Simulation summary

Formula & Space group & Method & Result \\
\hline
monoclinic CsCd$_3$Br$_7$ & C2/m & r2SCAN+rVV10 & m$_e$*[010] 0.28 m0; effective electron mass at 21° to the [101] direction 0.32 m0; effective electron mass at 2° to the [10$\bar{1}$] direction 0.45 m0 \\
SrNb8O14 & Pbam & r²SCAN & electron m* (∥ c) 0.82 m0; electron effective mass along a 2.7 m0; m$_e$*[010] 3.6 m0 \\